Crystal & Space group & System & Functional & Remark & Result \\
\hline
HF2⁻ attack on a SiH(GeH3)2-GeH3 cluster representing SiGe with Si–Ge bond rupture in aqueous medium & - & 3 additional explicit H₂O, etchant at 1 mol L⁻¹, associative reaction path & r²SCAN-D4/SMD//B3LYP-D4 & this method missed its lab check; rough, as its top isn't a saddle; ωB97M-V's barriers for Ge and SiGe are far above those from measured etch rates & Gibbs energy barrier at 25 °C (largest rise from the reactants or any minimum reached first) 92.7 kJ/mol; log10 of the Eyring rate per bond in s⁻¹ (25 °C, 1 mol/L of etchant) -3.4 \\
amorphous Al2O3 with 7.2 OH per nm² & - & reaction EtI → I* + C2H5* (EtI = iodoethane), 1.11 nm² cell, gas at 10 Pa & transition-state theory on r²SCAN+rVV10 & this method missed its lab check on sticking probabilities; one patch of a glass that a learned potential made; other bonds change too; the slab has a lower form; with estimated vibrations & log10 of the prefactor of the reaction from the adsorbed state in s⁻¹ (250 °C) 12.0; log10 of the rate constant of the reaction from the adsorbed state in s⁻¹ (250 °C) 0.0 \\
amorphous InGaZnO_x (In/Ga/Zn molar ratio 2/1/1) & - & O atom (bonded to 3 In and 1 Zn; 3.24 Å from the defect) at interstitial H (charge -1; as a hydroxyl; nearest metals Ga at 2.4 Å, In at 2.5 Å, In at 2.6 Å, Zn at 2.7 Å and In at 3.0 Å) & DFT (r2SCAN) & such values missed their lab check; a learned potential made the glass; it may ionize in a larger cell; metals trap two of the electrons, and in HSE06 such forms are almost never as stable as charge +1 & quadrupole coupling C_Q of ¹⁷O 1.96 MHz; field-gradient asymmetry η 0.83 \\
Cl-terminated Si0.5Ge0.5(100)-(2×1) (one Cl per dimer atom) & - & surface Cl atom (bonded to Si; 0.1 Å below the surface's top heavy atom; one of 4 alike) & r²SCAN+rVV10 & one random arrangement of the alloy & bond length Cl-Si 2.05 Å \\
the gas-phase ion-pair formation e⁻ + ZrFCl → ZrF⁺ + Cl⁻ + e⁻ & - & - & PBE0-D3(BJ)//ωB97X-D3(BJ) & not checked against measurements & thermochemical threshold energy at 0 K 8.42 eV \\
amorphous SiO2 with 4.1 OH per 100 Å² of surface & - & reaction Mo(cht)(CO)3 → Mo(cht)(CO)2* + CO (Mo(cht)(CO)3 = tricarbonyl(cycloheptatriene)molybdenum) at a full inhibitor layer of acetic acid (bound by AcOH + OH* → C2H3O2* + H2O; 3.4 per nm²), 1.45 nm² of surface per supercell & HSE06-D3(BJ)//r²SCAN+rVV10 & not checked against measurements; a spectator ligand has slipped on or left its metal; one patch of a glass that a learned potential made; the separated products may be too high; the slab has a lower form & reaction energy (from the separated reactants to the separated products) 1.73 eV \\
gas-phase dissociation SnCl(NMe2)⁺ → SnCl⁺ + NMe2 & - & - & ωB97M-V//ωB97X-D3(BJ) & not checked against measurements; a structure keeps a stray imaginary mode & dissociation energy at 0 K 2.03 eV \\
gas-phase dissociation C2F5CN⁺ (much stretched) → CF2CN + CF3⁺ & - & parent molecule: pentafluoropropionitrile & ωB97M-V//ωB97X-D3(BJ) & not checked against measurements; DFT may falsely share the charge between the ion's pieces & dissociation energy at 0 K 0.39 eV \\
aqueous-phase reaction of HF with SiH(OSiH3)2–OSiH3 (hydrogen silsesquioxane cluster model) that breaks the Si–O bond & - & 3 additional explicit H₂O, etchant at 1 mol L⁻¹, associative reaction path & PBE0-D3(BJ)/SMD//B3LYP-D4 & this method missed its lab check & Gibbs energy barrier at 25 °C (largest rise from the reactants or any minimum reached first) 63.5 kJ/mol; log10 of the Eyring rate per bond in s⁻¹ (25 °C, 1 mol/L of etchant) 1.7 \\
Sc_Ga–O_N pair at the 180° (10-10) domain wall in wurtzite GaN & - & zigzag inversion domain boundary IDB*, charge state +1, defect at fractional coordinates (0.333, 0.667, 0) and (-0.333, 0.333, 0) of the non-polar parent cell, one defect per 99 Å² of wall & r²SCAN+rVV10 & not checked against measurements; uncorrected for its images' field, which can attract the wall & binding energy to the wall (positive if they attract) 0.286 eV; size of its energy difference between the two domains 0.000 eV \\
diamond cubic Si & Fd-3m, no. 227 & C_i-N_i, charge 0, Cs symmetry, local vibrational mode: the 3rd highest of 6, shared by the defect's N and C & DFT (r2SCAN) & - & isotope shift of the harmonic wavenumber (¹⁵N in place of ¹⁴N at the defect's N) -4.1 cm-1; isotope shift of the harmonic wavenumber (¹³C in place of ¹²C at the defect's C) -4.9 cm-1 \\
HfZrO4 & Cmmm, no. 65 & F_i & r²SCAN with HSE06 band edges & a lower state may be missing; the guest may have taken a host atom's site & highest stable charge 1 e \\
[Fe(C3H4N2)(H2O)5]^3+ + C3H4N2 <=> [Fe(C3H4N2)2(H2O)4]^3+ + H2O (aqueous) & - & ligand, in any protonation state: imidazole & LC-ωPBE-D3(BJ)/SMD//B3LYP-D4 with no outer waters & the same calculation in ωB97M-V/SMD missed its lab check; the method's mean absolute error on like measurements is 8.8 log units & log10 of the binding constant at 25 °C 7.3 \\
AlHMe2 adsorbed on a free monolayer of MoS2 & - & coverage 0.72 per nm², intact & r²SCAN+rVV10 & - & shortest bond from adsorbate Al to surface S 2.63 Å; largest change in Al-C bond length on adsorption 0.012 Å; largest change in Al-H bond length on adsorption 0.010 Å \\
F-terminated bixbyite In2O3(111) (3.4 F nm⁻²) & - & reaction In(NMe2)* + F* + HNMe2(g) → In(NMe2)2* + HF(g) at a top In atom (originally bonded to 3 O and 3 F), periodic surface cell, 1.78 nm² in area & r²SCAN+rVV10 & not checked against measurements; a state may be metastable & reaction energy of the ligand's uptake 1.18 eV \\
SiO2 on pseudomorphic Si0.5Ge0.5(001) with the in-plane lattice constant of Si & - & Si dangling bond (backed by two Si and one Ge, a centre of the Pb family) near the interface, within Si0.5Ge0.5, 0.9 Å from interface no. 1 & HISS & one site in one model; shallow levels aren't counted & stable charge with the Fermi level at the VBM of Si0.5Ge0.5 0.00 e; stable charge with the Fermi level at the CBM of Si0.5Ge0.5 -1 e \\
surface reaction Mo(C2H5)Cl3* + H* ⟶ MoCl3* + C2H6* on the Mo(110) slab & - & - & RPBE//rev-vdW-DF2 & this method puts whole depositions too far uphill; a bond is so stretched that an adsorbate may be little more than its pieces & reaction energy (each species adsorbed separately) 0.46 eV \\
ZnInGaO4 & R3m, no. 160 & gallium monovacancy (V_Ga), ordered cell, q = -3, no phonon-electron scattering, isotropic average & HSE06 (partly with r²SCAN force constants) + T-matrix and Boltzmann transport & the same calculation in r2SCAN missed its lab check on dopants that give free carriers; the defect's scattering is probably a little low; the real, disordered material conducts heat much less well; a lower structure may have been missed; this charge state may not be the stable one & lattice thermal conductivity at 300 K (1e17 defects/cm³) 25.4 W/(m K); lattice thermal conductivity at 300 K (1e18 defects/cm³) 25.2 W/(m K); lattice thermal conductivity at 300 K (1e19 defects/cm³) 24.0 W/(m K); lattice thermal conductivity at 300 K (1e20 defects/cm³) 17.8 W/(m K); lattice thermal conductivity at 300 K (1e21 defects/cm³) 8.69 W/(m K) \\
gas-phase dissociative electron attachment e⁻ + Si(OtBu) → Si + OtBu⁻ & - & - & B2GP-PLYP-D3(BJ)//ωB97X-D3(BJ) & not checked against measurements & thermochemical threshold energy at 0 K 2.81 eV \\
reaction Ni(iPr-dad)2* → Ni(iPr-dad)* + iPr-dad* on Ni-terminated δ-Ni2Si(100) (axes b < a < c) & - & iPr-dad: 1,4-diisopropyl-1,4-diazabutadiene & RPBE//rev-vdW-DF2 & the reactant is unbound in this method, so this means little & activation barrier from the adsorbed reactant 1.26 eV \\
Hf0.5Zr0.5O2 with the monoclinic P21/c structure and 3.12% cationic substitution by Ti & - & cell and ions relaxed to zero stress, single Zr16Hf15TiO64 SQS cell & DFT (PBEsol) & not checked against measurements & mean optical permittivity 5.20 \\
amorphous In-Ga-Zn oxide (In:Ga:Zn = 2:1:2) & - & In atom (bonded to 6 O; 3.40 Å from the defect) at interstitial H (charge +1; as a hydroxyl; nearest metals Zn at 2.5 Å, Zn at 2.6 Å, In at 2.8 Å, Zn at 2.9 Å and Zn at 3.0 Å) & HSE06 on r²SCAN geometries & such values missed their lab check, which had only other elements; a learned potential made the glass & quadrupole coupling C_Q of ¹¹⁵In -168 MHz \\
B-Ta2O5 & - & Se_O, 8f Wyckoff site, 2 Ta neighbours, mean distance 1.92 Å & r²SCAN with HSE06 band edges & such peaks were too low in GaN & emission peak if radiative (hole capture at charge 0) 1.65 eV \\
tungstenite (WS2) & P6_3/mmc, no. 194 & Se_S, each chemical potential set to the energy per atom of the pure element & hybrid DFT (HSE06) & not checked against measurements & formation energy with Fermi level in mid gap 0.42 eV; most stable charge with Fermi level in mid gap 0.00 e; formation energy with Fermi level at valence band top (charge 0) 0.42 eV \\
reaction Ru(PhEt)(chd)(g) + 14 HCOOH(g) → Ru(s) + 28 CO(g) + 23 H2(g) & - & PhEt: ethylbenzene, chd: 1,3-cyclohexadiene & r²SCAN+rVV10//rev-vdW-DF2 & this method missed its lab check, putting depositions too far uphill & electronic reaction energy 37.76 eV; reaction free energy with each gas at 1 bar (200 °C) 7.75 eV; reaction free energy with each gas at 1 bar (300 °C) 2.75 eV; reaction free energy with each gas at 1 bar (400 °C) -2.29 eV \\
CH2C(a) → CH2(a) + C(a) on IrSi(011) (Si termination, b < a < c) & - & - & optB88-vdW//rev-vdW-DF2 & not checked against measurements & reaction energy (each species adsorbed separately) 1.29 eV \\
first intermediate of aqueous Si-N bond cleavage by H2O, assisted by H3PO4, in Si(OH)3-N(SiH3)2 (silicon nitride cluster model) & - & 3 further explicit waters, etchant at 1 mol/L, associative path; at this point: adduct & B3LYP-D4/C-PCM & - & Si-N distance (bond to the leaving group) 1.994 Å \\
4H-SiC & P6_3mc, no. 186 & Ga_Si-H_i, 4H polytype, charge 0, C1 symmetry, local vibrational mode: the 3rd highest of 3, a bend or wag of H across its bond to C, in a phonon gap & DFT (r2SCAN) & its lab check passed, but had no case like this & harmonic wavenumber 667 cm-1 \\
Ir2Si-terminated MnP-type IrSi(101) / 7 atomic planes of Ta-terminated rock-salt TaN(111) / Ir2Si-terminated MnP-type IrSi(101) junction & - & films in order from the bottom, supercell of 4/12/4 surface cells, strained ≤ 3.1% to match, close-packed rows of each film at 13° then 13° to those of the film below, no misorientation between the two leads & r²SCAN + Landauer transport & this method missed its lab check on sharp joins of pure metals; an idealized interface; a layer is distorted or partly rebuilt; a lower structure may exist & specific resistance 8.98 fΩ m²; mean electron reflection probability 66.6 %; Landauer conductance per area 0.07422 ×10¹⁵ S/m² \\
Ti_i in amorphous TaC & - & initially placed in the largest voids and relaxed, averaged over sites & RPBE on r²SCAN geometries & not checked against measurements; a learned potential made the glass; the glass settled further at some sites & solution energy (against bulk Ti) -2.01 eV \\
amorphous SiO2 (OH/Si = 1/6, modeled as Si36O75H6) & - & reaction Si-OH + H2O → Si-OH + H2O of one molecule with one Si-OH bond, scission of one typical 1.6 Å bond, first shell of attacked Si: 4 O, of departing O: 1 H + 1 Si, O-centered angle involving this bond 126° & r²SCAN+rVV10 & barely checked against measurements; the glass is a bond-switching model; other bonds change too; probably about 0.2 eV too low, to judge by coupled cluster on molecules; includes the molecule's move from another atom, where it may react more easily & activation barrier (from the molecule's lowest state beside the bond) 0.85 eV \\
slab model of the monoclinic ZrO2 (-101) surface (P21/c, free-standing, 8 cation layers) & - & exchange of one O for 2 F on both faces, 1 per face per 35 Å² cell & r²SCAN+rVV10 & not checked against measurements & mean bond length of F bound to 1 cation (at the surface) 1.90 Å; mean Bader charge of F bound to 1 cation (at the surface) -0.68 e; mean bond length of F bound to 2 cations (at the surface) 2.19 Å; mean Bader charge of F bound to 2 cations (at the surface) -0.76 e; mean bond length of O bound to 3 cations (at the surface) 2.11 Å; mean Bader charge of O bound to 3 cations (at the surface) -1.31 e \\